First-principles data

| Crystal | Case | Functional | Remark | Activation energy of the vacancy hop relative to Ru's own (barrier difference less binding) [eV] |
|---|---|---|---|---|
| Si on Ru's site in amorphous Ru70Ta30 | mean over sites | r2SCAN meta-GGA | this method missed its lab check; a learned potential made the glass; sites were chosen for an easy hop of the host's atom | -0.24 |
| Ag on Ru's site in amorphous Ru50Ta50 | mean over sites | RPBE on r2SCAN geometries | the same calculation in r2SCAN missed its lab check; a learned potential made the glass; only 1 site gave a value; sites were chosen for an easy hop of the host's atom | -0.65 |
| amorphous Ru80P20 with one Ru atom replaced by W | mean over sites | RPBE on r2SCAN geometries | the same calculation in r2SCAN missed its lab check; a learned potential made the glass; sites were chosen for an easy hop of the host's atom | -0.21 |
| amorphous Ru70Ta30 with one Ru atom replaced by Mo | mean over sites | PBEsol on r2SCAN geometries | the same calculation in r2SCAN missed its lab check; a learned potential made the glass; some hops differ from the host atom's; sites were chosen for an easy hop of the host's atom | -0.34 |